Computed values

YNbSe4 [C2/c], -1% biaxial strain in the (010) plane | r2SCAN+SOC | density of states within about 0.4 eV of the Fermi energy 0.080 states/eV per atom
CsNaLiP [R3m] | HSE06 | heat of formation -0.4 eV/atom
LaSbS₂F₂ [Pmn2₁] | optB88-vdW | heat of formation -2.5 eV/atom
B₃N₂P [I4̄m2], pressure: 12 GPa | PBEsol (remark: without LO-TO splitting) | highest phonon wavenumber at q = 0 (without LO–TO splitting) 1075 cm⁻¹